Calculated properties

DFT (PBEsol) run on lithium bromide, slab cut parallel to the (11-20) plane, around 8 angstroms thick, outermost bromine swapped out for fluorine finished: ionization energy = 6.36 eV
PBEsol+U run on double perovskite Sr2GdNbO6, Y_Sr center, 25% Y-doped (remark: doubtful) finished: total spin magnetic moment of the cell = 15 μ_B
PBEsol+DMFT run on Fe2NiAl3 (P4/mmm) finished: largest persistent d-electron local moment in the paramagnet = 0.465 μ_B, maximum instantaneous local moment of a d shell = 1.674 μ_B
r2SCAN50 run on monoclinic BaSr2CaSe4 (P2/m, monoclinic) finished: calculated widest DOS gap near the Fermi level EF = 5.321 eV, calculated energy separation between the highest filled and lowest empty states = 5.321 eV
mBEEF run on hexagonal CrMo2CN2(11-20) (P-6m2, hexagonal), film 8.5 angstroms in thickness finished: calculated bandgap = 0.00 eV
PET-OMAD-S (machine-learned potential) run on Y5Sc3As4P4 (C2/m) finished: shear modulus (VRH average) = 55.18 GPa, Young's modulus (Voigt–Reuss–Hill average) = 137.3 GPa, maximum phonon frequency at Γ (simulation cell) = 311.2 cm⁻¹, mixing enthalpy with respect to R-3m Y5Sc3As8 and R-3m Y5Sc3P8 = 4.874 meV atom⁻¹, Poisson's ratio (Hill) = 0.244, polycrystalline longitudinal sound velocity = 5.795 km/s
r2SCAN meta-GGA run on tetragonal Ba2MnO4(100) (I4/mmm, tetragonal), film 9.8 angstroms in thickness (remark: not the ground state) finished: surface formation energy = 1.05 J m⁻²
r2SCAN+D3(BJ) run on triclinic Ti2Pd5 (P-1, triclinic), V_Ti (q = 0) center, 28-atom simulation cell finished: density of states N(E) averaged over approximately EF ± 0.4 eV = 0.678 states/eV per atom
MS0 run on Ca2SiS4 (Fddd), Na substituting for Ca, 1 in 8 (remark: doubtful: it includes the strain energy of another functional's geometry) finished: substitution energy E_sub = 3.50 eV
MS0 run on orthorhombic Ru3CoNi2Al6 (Amm2, orthorhombic) (remark: doubtful) finished: density of states N(E) averaged over approximately EF ± 0.4 eV = 0.371 states/eV per atom
DFT (PBEsol) run on monoclinic lanthanum orthoantimonate(001) (C2/c, monoclinic), film 6.1 angstroms in thickness finished: surface formation energy = 1.06 J m⁻²
MS-PBEl run on rhombohedral Hf3N2(10-11) (R-3c, rhombohedral), film 4.6 angstroms in thickness finished: calculated bandgap = 0.00 eV
r2SCAN+rVV10+SOC run on cubic TiPd2In(110) (Fm-3m, cubic), film 4.5 angstroms in thickness (remark: doubtful: it includes the strain energy of another functional's geometry) finished: surface formation energy = 1.59 J m⁻²
DFT (PBEsol) run on trigonal NiCuAl3 (P3m1, trigonal), Cu_Ni (q = 0) center, 30-atom simulation cell, with respect to the elemental phases finished: formation energy = 1.21 eV
DFT (PBEsol) run on In2B2As3Sb (Cm), (010) surface, 5.6 Å film finished: workfunction = 4.94 eV
DFT (PBEsol) run on trigonal SrRu2O6(10-11) (P-31m, trigonal), film 6.8 angstroms in thickness finished: ionization energy = 4.67 eV